Calculations on a gain peak (mostly the antisymmetric C-H stretch of CH3 bonded to Si) in the infrared difference spectrum (after less before, reacting groups only, field normal to the surface, 20 cm-1 line width) of the step O-H* + SiMe3(NMe2) → O-SiMe3* + HNMe2 on (101) face of α-cristobalite SiO₂ bearing 2.4 –OSi(CH3)3 and 2.4 –OH groups per square nanometer (cell area 1.6 nm²) with r2SCAN+rVV10 (remark: such values missed their lab check in r2SCAN+rVV10; one of several forms of this termination; the product may have lower forms) yield a harmonic wavenumber of 3089 cm^-1.
With DFT (r2SCAN), we obtain for a self-supporting film (orientation (100), thickness 1.1 nm) of copper dialuminide in I4/mcm (11-layer slab, Al-terminated on both sides, outermost Al–Al interlayer spacing 1.09 Å before relaxation, ordered Cl adlayer on the top surface at 3.5 atoms/nm²) (remark: this method missed its lab check on elements' work functions; partly reconstructed from the ideal cut) a WF (avg. of top and bottom faces) of 4.88 eV.
Calculations on the aqueous oxidation of the Ge-H bond of Ge(GeH3)(OH)2-H (a cluster model of germanium) by H2O2 (3 further explicit waters, etchant at 1 mol/L, multistep oxidation) with PBE0-D3(BJ)/SMD//B3LYP-D4 (remark: this method missed its lab check; the change with temperature is unreliable; ωB97M-V's barriers for Ge and SiGe are far above those from measured etch rates) yield a log10 k (Eyring, per bond, k in s⁻¹, 80 °C, 1 M etchant) of -8.3.
Calculations on Ni migration by the vacancy mechanism in IrAl in Pm-3m (on Al's site, paired with a vacancy of Al) with optB86b-vdW on r2SCAN geometries (remark: not checked against measurements; may not be converged with the cell's size) yield a binding energy of the solute–vacancy pair (positive values mean binding) of -0.29 eV.
With r2SCAN with a full core hole, we obtain for an O atom (neighbours Ga at 1.82 Å (which has 4 O), Ga at 1.88 Å (4 O), Ga at 2.04 Å (4 O); 2.3 Å from the defect) at an O vacancy (charge 0; the missing O was bonded to 3 Ga; nearest metals Ga at 1.5 Å, Ga at 1.6 Å, Ga at 2.2 Å, Ga at 3.5 Å and Ga at 3.9 Å) in amorphous In-Ga mixed oxide with a molar In-to-Ga ratio of 1:5 (broadened by 1 eV, energy scale aligned to the experimental peak of ZnO) (remark: such values missed their lab check; a learned potential made the glass) an O K-edge absorption onset at a cross section of 0.25 Mb of 532.47 eV, a spectral centroid E_c of the oxygen K-edge absorption in the range 528 to 548 eV of 538.63 eV, a position of the 1st of 4 absorption peaks at the O K edge of 534.4 eV, a photon energy of O K-edge absorption peak 2 of 4 of 536.1 eV, a photon energy at the 3rd of 4 O K-edge absorption maxima of 539.5 eV and a location of the 4th of 4 maxima in the O K-edge absorption cross-section of 545.2 eV.
Calculations on an antiparallel vdW heterojunction of 1L MgBr₂ on 1L HfSe₂ during interlayer slip from AbC-AcB to AbC-BaC (stacking written from the bottom layer up, anion sites capitalized, lattice mismatch fully accommodated by strain) with optB86b-vdW (remark: not checked against measurements) yield a lattice parameter a of 3.763 Å, a change in electrostatic potential difference across the slab (vacuum above minus vacuum below) of -49.2 mV and a half the magnitude of the change in 2D out-of-plane polarization on switching of 0.218 pC/m.
With r2SCAN+rVV10, we obtain for a tetragonal P4mm KNbO₃(001) slab between two TiN(001) contacts held at the same potential (16 cation planes thick, ending in NbO2 below and KO above, rock-salt TiN strained to fit the film, started as one domain, polarized toward the top interface, polarity named as it started, at the interface that the polarization points away from) (remark: not checked against measurements; the electrode is strained by up to 6.0%; the film split into two opposed domains, so its polarization and field are only means) an areal density of contacts between oxygen in the film and titanium in the electrode of 12.7 per nm², a d_min(O_film–Ti_electrode) of 2.10 Å, an average O–Ti contact length (O in the film, Ti in the electrode) of 2.12 Å, an areal density of contacts between niobium in the film and nitrogen in the electrode of 6.3 per nm², a d_min(Nb_film–N_electrode) of 2.25 Å and an average Nb–N contact length (Nb in the film, N in the electrode) of 2.25 Å.
Calculations on the reaction Ti(N(CH3)2)3Cp(g) + 4 SiH2I2(g) → TiSi2(s) + CpH(g) + 2 SiI4(g) + 3 CH3NCH2(g) + 5 H2(g) with r2SCAN+rVV10//rev-vdW-DF2 (remark: this method missed its lab check, putting depositions too far uphill) yield a reaction energy from total electronic energies of 4.64 eV, a reaction free energy at 200 °C with each gas at 1 bar of 0.52 eV, a reaction free energy at 300 °C with each gas at 1 bar of -0.21 eV and a reaction free energy at 400 °C with each gas at 1 bar of -0.95 eV.
Calculations on the (Te_{Si}–Se_{Si}) defect complex in elemental silicon (lowest-energy structure taken separately for each charge) with DD-r2SCAN yield a (2+/+) CTL above the VBM of 0.67 eV, a pressure coefficient of the energy separation from the VBM up to the (+2/+1) level of -6 meV/GPa and a d[E_C − ε(+2/+1)]/dP of -11 meV/GPa.
With r2SCAN molecular dynamics, we obtain for the recoil ejection of H3O from the surface of initially clean a-HfO₂ carrying 10.0 HBr per square nanometre (H₃O with no covalent bonds to the surface and its O 1.36 Å below the highest atom, kicked as a whole along the outward normal with 6.074 eV, 1.19 nm² cell, 0 K, single trajectory) (remark: a learned potential made the glass) a H₃O restoring force (t = 6.65 fs) of 0.60 eV/Å, a H₃O restoring force (t = 13.52 fs) of 0.70 eV/Å, a H₃O restoring force (t = 20.25 fs) of 0.55 eV/Å, a H₃O restoring force (t = 26.98 fs) of 0.65 eV/Å, a H₃O restoring force (t = 34.29 fs) of 0.86 eV/Å and a H₃O restoring force (t = 41.39 fs) of 0.86 eV/Å.
Calculations on the gas-phase conversion of SnCl₂ to Sn(SiCl₃)Cl via silylation by Si₂Cl₆ with release of SiCl₄ with ωB97M-V//ωB97X-D3(BJ) (remark: not checked against measurements) yield an enthalpy of activation at 298 K (singlet pathway, from separated reactants) of 120.9 kJ mol⁻¹.
Calculations on the reaction Si-O + H2 → Si-H + H-O of one molecule with one Si-O bond in Si₃₀B₈O₇₂ glass (a borosilicate with cation ratio B:Si = 4:15) (for one representative 1.63 Å Si–O bond, attacked Si coordinated by 4 O, leaving O by 2 Si, Si–O–Si angle 126°) with transition-state theory on r2SCAN+rVV10 (remark: not checked against measurements; the glass is a bond-switching model; no tunnelling or back reaction) yield a log10 prefactor (s⁻¹, incl. ZPE term, 25 °C) of 10.5, a log10 of the first-order rate constant in s⁻¹ at 400 °C for a molecule adjacent to the bond of -9.6, a reaction rate per bond at 400 °C in equilibrium with a gas reservoir at 1 bar (log10 of the value in s⁻¹) of -13.6, a log10 prefactor (s⁻¹, incl. ZPE term, 400 °C) of 10.5, a log10 of the first-order rate constant in s⁻¹ at 900 °C for a molecule adjacent to the bond of -1.2 and a reaction rate per bond at 900 °C in equilibrium with a gas reservoir at 1 bar (log10 of the value in s⁻¹) of -5.0.